Computed values

## monoclinic Ag2Au3CuI8 (#5)
HSE06 results
remark: doubtful: it includes the strain energy of another functional's geometry
mixing enthalpy with respect to I-4 AgCu2I4 and I-4 AgAu2I4: -0.123 meV per atom

## AgCuAuI4 (C2)
AM05 results
remark: doubtful: it includes the strain energy of another functional's geometry
mixing enthalpy with respect to I-4 AgCu2I4 and I-4 AgAu2I4: 0.069 meV per atom